compound & system & theory & remark & result \\
\hline
Cu3Au(111) on Ru-ended RuSi(111) (caesium chloride structure) & - & r2SCAN+rVV10 & - & ideal work of separation 2.88 J/m^2; work of adhesion (lesser of the work of separation and twice the metal surface energy) 2.88 J/m^2; contact angle (CA) 40 °; equilibrium interface separation deq 1.70 Å \\
monolayer MoSSe (Se side down) on Ti(10-11) & - & r2SCAN+rVV10 & the sheet didn't stay whole & unrelaxed separation energy per unit area 2.569 J/m^2; interfacial separation d_int 1.923 Å; WF of the contact 4.049 eV; vacuum level (VL) shift due to the added sheet 1.157 eV \\
R32 Ni3S2(10-11) on Fd-3m ZnGa2O4(100) & - & r2SCAN+rVV10 with HSE06 band edges & this method failed a lab check: a barrier's change between two metals on one substrate & n-type Schottky barrier height 0.45 eV; p-type Schottky barrier height 3.97 eV \\
Pt in place of Ni at the interface of NiSi(212) on Si(001) & 1.69×10¹⁴ per cm² & HSE06 & an idealized interface; the same calculation in r2SCAN failed its lab check & electron Schottky barrier height shift, doped minus undoped 0.01 eV \\
orthorhombic Ag3AsS4(010)/trigonal SnSe2(0001) & - & r2SCAN+rVV10 with HSE06 band edges & - & VBO (film − the substrate) 0.61 eV; CBO (film − the substrate) 0.93 eV \\
I4/mcm CoSn2(101) on Fm-3m BaTe(100) & - & r2SCAN+rVV10 & - & shortest nearest-neighbor distance across the interface 3.34 Å; interface dipole 0.76 eV \\
tetragonal WSi2(001)/tetragonal PaAs2(001) interface & - & r2SCAN+rVV10 & - & ideal work of separation 1.90 J/m^2; shortest nearest-neighbor distance across the interface 2.39 Å; Φ(film) − Φ(substrate) 0.01 eV \\
P-62m Pt2Ge(10-10) on R-3m BaNiF6(10-10) & - & r2SCAN+rVV10 with HSE06 band edges & this method failed a lab check: a barrier's change between two metals on one substrate & n-type Schottky barrier height 0.49 eV; p-type Schottky barrier height 3.49 eV \\
trigonal Ca(OH)2(0001)/cubic Mo(110) interface & - & r2SCAN+rVV10 & carriers leaked into the film; this method missed its lab check & optical dielectric constant of the film along the surface normal 2.49 \\
hexagonal Zn(0001) on top of cubic HfO2(111) & - & r2SCAN+rVV10 with HSE06 band edges & this method failed a lab check: a barrier's change between two metals on one substrate & n-type Schottky barrier height 1.42 eV; p-type Schottky barrier height 4.01 eV \\
orthorhombic YF3(101)/cubic NiSi2(111) interface & - & r2SCAN+rVV10 & an idealized interface; this method failed its lab check & inverse interface capacitance (electronic and ionic response) 3.4 m²/F; ΔEOT in the static (relaxed-ion) limit 1.2 Å \\
Fm-3m CaSe(100) on F-43m DyNiSb(100) & - & r2SCAN+rVV10 with HSE06 band edges & 4f levels left out & VBO (film − the substrate) -2.04 eV; CBO (film − the substrate) 0.38 eV \\